Calculated properties

SiO<sub>2</sub>(101) (α-cristobalite, 4.9 single silanols/nm²), band of the O-H stretch of hydrogen-bonded OH bonded to Si (the 2nd highest in wavenumber of 3 such; one mode per cell) at the reacting site after the step O-SiMe3* + Sn(NMe2)4 → O-Sn(NMe2)3* + SiMe3(NMe2) (earlier: SiMe3(NMe2) binds at O-H and loses NMe2 as HNMe2), lateral cell size 1.6 nm²
functional: GGA-PBEsol
remark: not checked against measurements; the product may have lower forms; rough, from few k-points
infrared intensity (per cell, summed over both in-plane directions): 1600 km/mol

dimerized Si(100) slab (2×1 reconstruction, one terminal H per dimer atom), band of the antisymmetric Mo-Cl stretch of Cl bonded to Mo (mixed with the motion of the slab's own bonds; 2 modes per cell) at the reacting site after the step Si-H* + MoOCl4 → Si-MoOCl3* + HCl, lateral cell size 1.2 nm²
functional: GGA-PBEsol
remark: not checked against measurements; the product may have lower forms; less sure, as it couples to atoms that were held
infrared intensity (per cell, field normal to the surface): 2.2 km/mol